| Compound | System | Functional | Shortest distance from the molecule's S to the surface's Cl [Å] | Net Bader charge of the adsorbed molecule [e] |
|---|---|---|---|---|
| α-cristobalite SiO2(101) at a coverage of 4.9 Cl nm⁻² | butanethiol adsorbed, 1.63 nm² periodic slab model | r2SCAN+rVV10 | 3.44 | 0.00 |